Simulation summary

| Crystal | Symmetry | System | Method | Remark | Result |
|---|---|---|---|---|---|
| hexagonal La2O3 | P-3m1 | Al on La's site next to Ge on La's site, charge 0, spin 1/2, about C1 symmetry, nucleus: O with 1 Ge at 1.80 Å and 3 La at 2.55 to 2.71 Å, 1.8 Å from the atom with the most spin, mean of 2 alike | HSE06 hybrid DFT | this charge is never the stable one | net p-electron spin within the atom's projector augmented-wave sphere 0.084 electrons |
| the aqueous cleavage of the Ga-As bond of Ga(OH)2(H2O)-AsH2 (a cluster model of GaAs) by HCl | - | 3 further explicit waters, etchant at 1 mol/L, its parts already together, a path on which the metal first binds the new group | PBE0-D3(BJ)/SMD//B3LYP-D4 | this method missed its lab check; the change with temperature is unreliable; the metal has fewer neighbors than in many solids, so may react far more easily than its film; the metal may hold too few waters; ωB97M-V's barriers on metals are below measured ones | per-bond log10 TST rate (rate in s⁻¹) for 1 M preassociated etchant at T = 80 °C 2.0 |
| H diffusing inward at the Si-terminated hexagonal MoSi₂(10-11) surface | - | the most weakly bound atom of an adsorbed layer of 9.8 H atoms/nm² (7 per cell), with the others left on the surface, from its most stable site on the surface to that up to 2.15 Å deep | RPBE on rescaled rev-vdW-DF2 geometries | not checked against measurements | overall activation energy (no ZPE) 1.31 eV |
| amorphous Ga-Zn-O with Ga:Zn = 1:2 | - | O atom (bonded to 3 Ga; 3.73 Å from the defect) at interstitial H (charge +1; as a hydroxyl; nearest metals Ga at 2.5 Å, Zn at 2.5 Å, Zn at 2.8 Å, Ga at 3.0 Å and Zn at 3.3 Å) | r2SCAN meta-GGA | not checked against measurements; a learned potential made the glass; includes a lasting rearrangement of the glass; without the cell's charged background, about 0.2 eV higher per unit of positive charge; with the core hole its sign may differ | O 1s XPS binding energy shift (initial-state approximation) referenced to the mean of all O sites in the defect-free film 0.70 eV; ΔEB(O 1s, initial state) with respect to the same site in the defect-free cell -0.10 eV |
| aqueous [Mn(C2H7O7P2)(H2O)4]⁺ | - | octahedral, sextet, ligand bound by 2 phosphoryl O, protonated at alcohol O and phosphoryl O ×3; ligand, in any protonation state: 1-hydroxyethane-1,1-diphosphonate | B3LYP-D4/C-PCM with 12 explicit outer waters | a species often fell apart among outer waters | average distance from manganese to the bound phosphoryl oxygen 2.188 Å; mean Mn–O(aqua) distance 2.241 Å; number of solute–outer water hydrogen bonds with the solute as donor 9; number of hydrogen bonds accepted from outer-sphere water molecules 7 |
| amorphous In-Ga-O with In:Ga = 1:2 | - | Ga atom (bonded to 5 O at 1.87 to 2.13 Å), defect-free, quenched sample 3 | r²SCAN with semicore states | such values missed their lab check; a learned potential made the glass | ⁷¹Ga quadrupole coupling C_Q (eQV_zz/h) -18.9 MHz |
| cubic yttrium oxide | - | interstitial Al, in the lowest form on its migration path | DFT (PBEsol) | a rival form or path lies close; not checked against measurements | relaxation volume in charge state +1 with the Fermi level at the valence band maximum 9.3 Å3; trace of the relaxation volume tensor for q = +1, EF at the CBM 13.4 Å3 |
| a (110) superlattice of perovskite BaTiO3 and BaSnO3 | - | 1 and 1 cation planes in turn, stress-free, space group P4mm | DFT (PBEsol) | not checked against measurements | minimum Γ-point optical phonon wavenumber (40-atom cell, without LO/TO splitting) 88 cm^-1; Gamma-point frequency of the top optical branch (40-atom cell, nonanalytic term omitted) 769 cm^-1 |
| isolated Mo atom on Pt(111) precovered with 1/4 monolayer of I | - | - | DFT (PBEsol) | functionals disagree on its spin; the added element's arrangement is assumed | nearest-neighbour distance to Pt at the preferred adsorption site 2.33 Å; had at the global-minimum site (zero at the clean surface's outermost atom) -0.38 Å; q_Bader at the most stable adsorption site 1.07 e; adatom spin moment magnitude (Hirshfeld) at the preferred adsorption site 0.00 μ_B |
| [Mn(C₂O₄)(H₂O)₄]+ (solvent: water) | - | octahedral, quintet, ligand bound by 2 carboxyl O; ligand, in any protonation state: oxalate | ωB97M-V/SMD//B3LYP-D4 with no outer waters | - | q_IAO(Mn) 1.71 e; intrinsic atomic orbital charge on the oxalate ligand -1.27 e; average IAO charge per water ligand 0.14 e; IAO charge on the most positive H 0.457 e; Mn spin population 3.90 |
| zinc-blende Si₀.₅Ge₀.₅ | - | Ag at the Si position, an ordered alloy, charge +1, spin 1, about Cs symmetry, nucleus: Ag with 4 Ge at 2.52 to 2.58 Å, part of the defect, 2.52 Å from the atom with the most spin | PBEsol on HSE06 geometries | - | integrated spin magnetization in the atom's Voronoi volume 0.229 electrons |
| amorphous In2O3 | - | O atom (bonded to 4 In; 2.66 Å from the defect) at an O vacancy (charge 0; the missing O was bonded to 4 In; nearest metals In at 2.0 Å, In at 2.2 Å, In at 2.5 Å, In at 2.5 Å and In at 3.4 Å) | r2SCAN meta-GGA | such values missed their lab check; a learned potential made the glass; it may ionize in a larger cell | ¹⁷O NMR quadrupolar coupling parameter C_Q -1.71 MHz; EFG asymmetry parameter η 0.70 |
| H-terminated (111) face of diamond, one H on every top C atom | - | ordered monolayer of the alkene C20H40 (C-H* + R-CH=CH2 → C-CH2CH2R*, R = octadecyl), 4.56 molecules per nm², 1 per cell | rev-vdW-DF2 | this kind of calculation missed its lab check; such tilts were far too large | polar angle of the tail axis measured from the substrate normal 40 deg |
| N₂H₄* → NH₂NH* + H* on EtCp-precovered Rh(211) (1.7 EtCp/nm²) | - | 1.78 nm² cell | optB88-vdW//rev-vdW-DF2 | the same calculation in rev-vdW-DF2 missed its lab check on clean surfaces' barriers | barrier height from the adsorbed reactant to the transition state 0.71 eV; activation barrier for the back reaction starting from separately adsorbed products 1.07 eV |
| reaction Al(N(CH3)2)3* → Al(N(CH3)2)2* + N(CH3)2* on Al-terminated RuAl(100) precovered with 1.9 acac per nm² | - | 1.61 nm² cell, acac: acetylacetonate | optB88-vdW//rev-vdW-DF2 | the same calculation in rev-vdW-DF2 missed its lab check on clean surfaces' barriers; the barrier may be far too high, as the path may not begin at the reactant's lowest pose; the layer rearranges into a higher form than its reference, and a lower one may exist | barrier height from the adsorbed reactant to the transition state 1.08 eV; apparent activation energy relative to the gas-phase reactant -2.06 eV; ΔETS relative to the clean surface (gas-phase reference for both) 0.21 eV |
| Al,W-codoped polar orthorhombic Hf₀.₅Zr₀.₅O₂ (Pca2₁) with 6.25% Al and 3.12% W on the cation sites | - | stress-free, one quasi-random Zr15Hf14Al2WO64 cell, uniform polarization reversal with the polar and spacer layers swapping roles | HSE06 on r²SCAN+rVV10 geometries | not checked against measurements; may be too low, as this method's own top may lie elsewhere; another path to the same state is lower | switching barrier Eb 9.6 meV per formula unit |
| Al₇BN₈ | Cm | interstitial K, an ordered alloy | HSE06 hybrid DFT | a lower state may be missing; the carriers may be the host's own; a further charge may be stable; this method missed its lab check | highest stable charge state 1 e |
| Hf_Si in ScSi(010) (Sc-terminated, site depth 0.4 Å) | - | axes c < a < b | RPBE on rescaled rev-vdW-DF2 geometries | the same calculation in rev-vdW-DF2 missed its lab check on pure metals; run without spin, though it may be magnetic | reaction energy ΔE for host + Hf(s) → Hf-substituted host + Si(s) 3.15 eV |
| a Ge dangling bond (backed by three O) with added F near the interface of GeO2 on Ge(110) | - | 2.0 Å into the amorphous GeO2 from interface 2 | r2SCAN meta-GGA | one site in one model; the site was built around H, so may be tight; a lower structure may be missing; not checked against measurements | F binding energy, EF at the top of the Ge valence band, reference interstitial F 4.9 Å into amorphous GeO₂, positive when bound 2.21 eV; binding energy of F relative to an interstitial F 4.9 Å into the amorphous GeO₂, EF at midgap of Ge (positive = bound) 2.08 eV; fluorine binding energy relative to the interstitial 4.9 Å inside amorphous GeO₂, with the Fermi level at the germanium conduction band minimum (positive if bound) 1.95 eV |
| amorphous In-Zn oxide (In:Zn = 1:5) | - | O atom (bonded to 4 Zn; 3.34 Å from the defect) at an O vacancy (charge 0; the missing O was bonded to 2 In and 2 Zn; nearest metals In at 1.7 Å, Zn at 1.9 Å, Zn at 2.1 Å, In at 2.9 Å and Zn at 3.2 Å) | HSE06 on r²SCAN geometries | such values missed their lab check; a learned potential made the glass; it may ionize in a larger cell | ¹⁷O NMR quadrupolar coupling parameter C_Q -2.10 MHz |
| interstitial O at the interface between SiO₂ and Si₀.₅Ge₀.₅(001) strained to the Si lattice | - | 2.4 Å into the amorphous SiO2 from interface 1, bonded to 2 Si at charge 0, bonded to 2 Si at charge -2 | TASK | one site in one model; one charge is only metastable; includes a wider rearrangement of the stack; the defect moves or rebonds away from this site; not converged with the cell's size; its depth differs with its charge; the same calculation in HSE06 missed its lab check | 0/-2 CTL relative to the Si₀.₅Ge₀.₅ VBM -1.06 eV; -1/-2 CTL relative to the Si₀.₅Ge₀.₅ VBM -1.60 eV |
| otherwise clean GaN(11-20) | - | reaction H2O(g) + Cl* → OH* + HCl(g) (exchange with a surface group; the molecule's H atom bonds to the surface group's Cl atom, and the rest of the molecule stays on the surface) at a surface Ga atom, a neighbouring N bears H, 1.14 nm² cell | RPBE//r²SCAN+rVV10 | not checked against measurements; no saddle was found; the barrier may be largely the molecule's release from another site | barrier height ΔE‡ referenced to the adsorbed reactant state 1.57 eV |
| the gas-phase dissociation Hf(OMe)4(py)⁺ → Hf(OMe)4 + pyridine⁺ | - | py: pyridine | ωB97M-V//ωB97X-D3(BJ) | not checked against measurements | reaction energy for dissociation at 0 K 1.87 eV |
| intermediate of the gas-phase ligand exchange Cu(hfac)(cod) + BH3 → CuH(cod) + BH2OC(CF3)(CHC(CF3)(O)) | - | singlet, with both the old and the new bonds; cod: 1,5-cyclooctadiene, hfac: hexafluoroacetylacetonate | PW6B95-D3(BJ)//ωB97X-D3(BJ) | not checked against measurements | relative enthalpy at 298 K (vs. separated reactants) -88.8 kJ/mol |